Task: estimate the RPBE result for rhombohedral boron carbide (space group No. 166).
Answer: elastic modulus C33 511 GPa, elastic modulus C44 143 GPa and elastic modulus C66 190 GPa

Task: estimate the DFT-LDA result for Sr5Nb4O15 (space group P-3c1).
Answer: high-frequency dielectric constant ε_∞ 4.98